DFT results

An O atom (bonded to 2 In and 1 Ga; 3.51 Å from the defect) at an O vacancy (charge 0; the missing O was bonded to 2 In and 1 Zn; nearest metals In at 1.7 Å, In at 2.0 Å, Zn at 2.6 Å, Ga at 3.4 Å and Ga at 3.7 Å) in amorphous InGaZnO4 was studied in r2SCAN meta-GGA (remark: such values missed their lab check; a learned potential made the glass), where its ¹⁷O C_Q equals 3.55 MHz and its quadrupolar asymmetry parameter η_Q equals 0.31.

An O atom (bonded to 1 In, 1 Ga and 2 Zn; 3.71 Å from the defect) at an O vacancy holding two H (charge +2; as one H on metal and a hydroxyl; the missing O was bonded to 2 In and 2 Zn; nearest metals In at 2.2 Å, In at 2.6 Å, Zn at 2.7 Å, Zn at 3.0 Å and In at 3.8 Å) in amorphous indium gallium zinc oxide with an atomic ratio of In:Ga:Zn = 2:1:2 was studied in r2SCAN meta-GGA (remark: such values missed their lab check; a learned potential made the glass; the structure isn't a minimum in HSE06), where its ¹⁷O C_Q equals -3.61 MHz and its quadrupolar asymmetry parameter η_Q equals 0.60.

An O atom (bonded to 1 In and 2 Ga; 3.01 Å from the defect) at an O vacancy holding one H (charge +1; as H on metal; the missing O was bonded to 2 Ga and 1 Zn; nearest metals Ga at 1.7 Å, Zn at 1.9 Å, Ga at 2.1 Å, Ga at 2.9 Å and In at 3.5 Å) in amorphous In-Ga-Zn oxide (In:Ga:Zn = 1:3:2) was studied in LAK on r2SCAN geometries (remark: such values missed their lab check; a learned potential made the glass), where its ¹⁷O C_Q equals 4.73 MHz.

An O atom (bonded to 4 In; 3.97 Å from the defect) at interstitial H (charge -1; as a hydroxyl; nearest metals In at 2.5 Å, Zn at 2.7 Å, In at 2.7 Å, In at 2.8 Å and In at 3.1 Å) in amorphous indium gallium zinc oxide with an atomic ratio of In:Ga:Zn = 3:1:1 was studied in HSE06 on r2SCAN geometries (remark: such values missed their lab check; a learned potential made the glass; it may ionize in a larger cell; metals trap two of the electrons, and in HSE06 such forms are almost never as stable as charge +1; includes a lasting rearrangement of the glass), where its ¹⁷O C_Q equals 3.60 MHz.

Within LAK on r2SCAN geometries, an O atom (bonded to 3 Ga at 1.83 to 2.11 Å) in amorphous Ga2O3 (defect-free, quenched sample 1) (remark: such values missed their lab check; a learned potential made the glass) is found to have a ¹⁷O C_Q of 4.60 MHz.